Simulation summary

compound & space group & theory & result \\
\hline
Nd-Mn-Bi compound Nd3MnBi5 & P6_3/mcm & r2SCAN+rVV10 & net magnetic moment excluding 4f moments 3.87 μB per formula unit; magnetisation excluding the 4f contribution 0.17 T; percentage spin polarisation at E_F without 4f moments 30 \\
HoTiSi (holmium titanium silicide) & P4/nmm & r2SCAN & net magnetic moment excluding 4f moments 0.48 μB per formula unit; magnetisation excluding the 4f contribution 0.092 T; percentage spin polarisation at E_F without 4f moments -29 \\
Na2Sm2PaS6 (sodium samarium protactinium sulfide) & C2/m & r2SCAN+rVV10 & net magnetic moment excluding 4f moments 1 μB per formula unit; magnetisation excluding the 4f contribution 0.042 T \\
Ba2ErCu3O6 (barium erbium copper oxide) & P4/mmm & r2SCAN+U & net magnetic moment excluding 4f moments 0.00 μB per formula unit \\
Er2CrS4 (erbium chromium sulfide) & Pca2_1 & r2SCAN & net magnetic moment excluding 4f moments 0.00 μB per formula unit \\
TmFe2Si2 (thulium iron silicide) & I4/mmm & r2SCAN & net magnetic moment excluding 4f moments 4.97 μB per formula unit; magnetisation excluding the 4f contribution 0.76 T; percentage spin polarisation at E_F without 4f moments 7 \\
Ho5NiSb2 & Pnma & r2SCAN+rVV10 & net magnetic moment excluding 4f moments 0.98 μB per formula unit; magnetisation excluding the 4f contribution 0.056 T; percentage spin polarisation at E_F without 4f moments 37 \\
CsSmMnSe3 (cesium samarium manganese selenide) & Cmcm & r2SCAN+rVV10 & net magnetic moment excluding 4f moments 0.00 μB per formula unit \\
SmMnSi (samarium manganese silicide) & P4/nmm & r2SCAN & net magnetic moment excluding 4f moments 0.00 μB per formula unit \\
Dy2Mn12P7 & P-6 & r2SCAN & net magnetic moment excluding 4f moments 0.00 μB per formula unit \\
PrCo8P5 (praseodymium cobalt phosphide) & Pmmn & r2SCAN & net magnetic moment excluding 4f moments 0.00 μB per formula unit \\
Nd5Co19B6 (neodymium cobalt boride) & P6/mmm & r2SCAN & net magnetic moment excluding 4f moments 18.89 μB per formula unit; magnetisation excluding the 4f contribution 0.59 T; percentage spin polarisation at E_F without 4f moments -42 \\
Tb10Mn13C18 (terbium manganese carbide) & I-43m & r2SCAN & net magnetic moment excluding 4f moments 5.03 μB per formula unit; magnetisation excluding the 4f contribution 0.11 T; percentage spin polarisation at E_F without 4f moments -7 \\
Sm2MgIrO6 & P21/c & r2SCAN & net magnetic moment excluding 4f moments 0.00 μB per formula unit \\
SmAm4Se5 & R-3m & r2SCAN+rVV10 & net magnetic moment excluding 4f moments 27.80 μB per formula unit; magnetisation excluding the 4f contribution 1.22 T; percentage spin polarisation at E_F without 4f moments 38 \\
Cs3Tb3NpS8 (cesium terbium neptunium sulfide) & R-3m & r2SCAN+rVV10 & net magnetic moment excluding 4f moments 0.00 μB per formula unit \\
HoCo6Ge6 (holmium cobalt germanide) & P6/mmm & r2SCAN & net magnetic moment excluding 4f moments 0.00 μB per formula unit \\
TbCo9Si2 (terbium cobalt silicide) & I4_1/amd & r2SCAN & net magnetic moment excluding 4f moments 12.74 μB per formula unit; magnetisation excluding the 4f contribution 1.01 T; percentage spin polarisation at E_F without 4f moments -36 \\
Sr2ErMoO6 & P21/c & r2SCAN+U & net magnetic moment excluding 4f moments 1 μB per formula unit; magnetisation excluding the 4f contribution 0.085 T \\
Rb2Pr2USe6 & C2/m & r2SCAN+rVV10 & net magnetic moment excluding 4f moments 0.00 μB per formula unit \\
KTmMnTe3 (potassium thulium manganese telluride) & Cmcm & r2SCAN+rVV10 & net magnetic moment excluding 4f moments 0.00 μB per formula unit \\
NdFe4Sb12 skutterudite & - & r2SCAN & net magnetic moment excluding 4f moments 0.00 μB per formula unit \\